DFT results

r2SCAN predicts that tetragonal Cu5Mo in P4/mmm has an a of 2.557 Å, a unit-cell edge length c of 11.17 Å, a crystal density of 9.404 g/cm³, an average nearest-neighbor distance of 2.533 Å and a shortest interatomic distance d_min of 2.523 Å. HISS predicts that the (11-20) surface plane of hexagonal CuKTe in P-6m2 (thickness t = 11.0 Å) has a theoretical minimum direct energy gap of 2.528 eV. EAM (force field) gives Pd3AuCu in C2/c (remark: without LO-TO splitting) a highest Γ-point phonon frequency of 205 cm⁻¹. PBEsol+DMFT gives a neutral Fe vacancy (11-fold site) in FeNiB in Pmma (36-atom cell) a maximum long-time d-shell magnetic moment in the paramagnetic phase of 1.801 Bohr magnetons and a largest instantaneous d-electron local moment of 2.309 Bohr magnetons. HSE06 predicts that a neutral bromine antisite on the iodine site (Br(I)) in tetragonal Ag4Br3I in I-42m (32-site supercell, all Δμ = 0 relative to the elemental phases) (remark: doubtful: it includes the strain energy of another functional's geometry) has an E_f of -0.19 eV. DD-RSH-CAM gives a neutral phosphorus self-interstitial (P(i)) in monoclinic AlIn2P3 in Pm (24 atoms per supercell) a theoretical energy gap between occupied and unoccupied states of 0.000 eV. PBEsol predicts that trigonal IrKS2 in P-3m1 has a me* of 0.43 mₑ. HSE06 gives the (110) surface plane of cubic ZnAgYLa in F-43m (thickness t = 7.7 Å) an electron work function of 3.12 eV.